crystal	case	method	remark	H binding energy, EF at the top of the Al0.25Ga0.75N valence band, reference interstitial H 5.7 Å into amorphous Si3N4, positive when bound [eV]
an N dangling bond (backed by two Si and one Al) with added H near the interface of Si3N4 on the polar faces of Al0.25Ga0.75N	1.1 Å into the amorphous Si3N4 from interface 1, the metal face, (0001), of Al0.25Ga0.75N against Si3N4	HSE06	one site in one model; the carrier is trapped on other atoms nearby; a lower structure may be missing; not checked against measurements	0.00